We ran r²SCAN on Al3V2Ti3 (space group Immm) and found that its density of states at the Fermi energy is 0.62 per eV per atom.
When RuPtAl2 (space group P4/mmm) is calculated with r²SCAN, the lightness (L*) is 74, the a* (CIELAB colour) is -1, the CIELAB b* is 5 and the chroma (C*_ab) is 5.
We ran r²SCAN on Ga8Zn2Ag (space group P-1) and found that its average Bader charge of Ag is -0.30 e, its average Bader charge of Zn is 0.03 e and its average Bader charge of Ga is 0.03 e.
We ran r²SCAN on Y2Mg3Pd4 (space group P-3m1) and found that its interband part of Im ε(ω) at a photon energy of 3 eV is 7.0 and its interband part of Im ε(ω) at a photon energy of 5 eV is 5.7.
When MnGeBr4 (space group C2/m) is calculated with r2SCAN+U+rVV10, the hole effective mass at 3° from the c* axis is 1.1 m0, the hole mass along the b-axis is 1.2 m0 and the effective hole mass along a direction 3° from the a axis is 2.1 m0.
We ran r2SCAN+rVV10 on BiLaCa (space group I4/mmm) and found that its bare intraband plasma frequency ħω_p is 3.47 eV, its smallest principal Drude plasma energy ħω_p is 0.80 eV, its lowest plasmon energy ħω_pl is 11.56 eV, its total solar absorptance of an opaque surface is 56 %, its luminous transmittance of a 10 nm thick film is 37 % and its width of the photon-energy range with hyperbolic dispersion is 0.65 eV.
When ZnNiP (space group F-43m) is calculated with r²SCAN, the mean atoms-in-molecules (AIM) basin volume for Ni is 11.3 Å^3, the mean atoms-in-molecules (AIM) basin volume for Zn is 11.3 Å^3 and the mean atoms-in-molecules (AIM) basin volume for P is 17.8 Å^3.
We ran r²SCAN on ZnNbTi2N (space group P4/mmm) and found that its partial DOS of Ti 3d states at E_F per eV and Ti atom is 0.48, its partial DOS of Nb 4d states at E_F per eV and Nb atom is 0.32, its partial DOS of Zn 3d states at E_F per eV and Zn atom is 0.006 and its partial DOS of N 2p states at E_F per eV and N atom is 0.041.